Formula  Functional  Remark  Length of the breaking Hf-O bond in the transition state [Å]  Transition-state O–H distance for the bond being formed [Å]  Magnitude of the TS imaginary frequency with the slab atoms held fixed [1/cm]  net Bader charge on the adsorbate in the activated complex [e]  Zero-point energy contribution to the forward activation barrier [eV]
elementary step Hf(CH3O)* + H* -> Hf* + CH3OH* on the Si-terminated HfSi(210) surface (axes b < c < a)  rev-vdW-DF2  the saddle is only one stage's, and another may be higher; the barrier may be too low, as DFT didn't follow the whole path; DFT didn't follow the whole path  4.13  0.98  36  0.39  0.09